Simulation summary

* ordered PtS0.5Se1.5 (P3m1): LDA formation energy -0.45 eV per atom
* WTiS2Se2 (P-6m2): LDA (remark: doubtful: it includes the strain energy of another functional's geometry) formation energy -0.97 eV per atom